First-principles data

Ca2SrWO6 (C2/m, monoclinic)
functional: DFT-PBEsol
CBM effective mass: 1.07 m0

Pb2Zn2SeSTe2 (Pm)
functional: DFT-r2SCAN
CBM effective mass: 0.23 m0